With ωB97X-D3(BJ), we obtain for gaseous CoH(chd)⁻ (quartet, anion of: (1,3-cyclohexadiene)hydridocobalt) (remark: a ground state's spin is unsure) a Co–H interatomic distance (central atom to ligand) of 1.656 Å, a minimum center–ligand bond length r(Co–C) of 2.143 Å, a maximum Co–C distance (central atom to ligand) of 2.150 Å and a H-Co-chd angle of 178 degrees.